Computed values

Compound, Symmetry, Functional, Interband part of Im ε(ω) at a photon energy of 3 eV, Interband part of Im ε(ω) at a photon energy of 5 eV
HfTaCAs, P6_3mc, DFT-r2SCAN, 13, 11
Ca2Zn, I4/mmm, DFT-r2SCAN, 2.8, 3.5